Simulation summary

Calculations on Cl on a lattice site (Cl(Si)) in diamond cubic Si (total magnetic moment 0 μB for q = +1 and 1 μB for q = 0) with r2SCAN (remark: the spin is unsure; may be a broken-symmetry spin state; this method missed its lab check) yield a transition level above valence band (+1/0) of 0.47 eV and a transition level below conduction band (+1/0) of 0.30 eV.

Calculations on an In atom (neighbours O at 2.08, 2.15, 2.19, 2.23, 2.30 and 2.32 Å; nearest metal Ga at 3.17 Å; 4.19 Å from the defect) at an O vacancy (charge +1; the missing O was bonded to 1 In and 2 Zn; nearest metals Zn at 1.8 Å, In at 1.8 Å, Zn at 1.9 Å, Ga at 3.5 Å and Ga at 3.7 Å) in non-crystalline In–Ga–Zn oxide with [In]:[Ga]:[Zn] = 1:2:1 with r2SCAN (remark: not checked against measurements; a learned potential made the glass; this method's Ga and In couplings were 30 to 70% too small in two measured radicals; the isotropic part lacks core polarization; this form is never the stable one in HSE06) yield an isotropic ¹¹⁵In hyperfine coupling of 148 MHz, a principal ¹¹⁵In hyperfine value (smallest in size) of 144 MHz, a principal ¹¹⁵In hyperfine value (middle in size) of 145 MHz and a principal ¹¹⁵In hyperfine value (largest in size) of 156 MHz.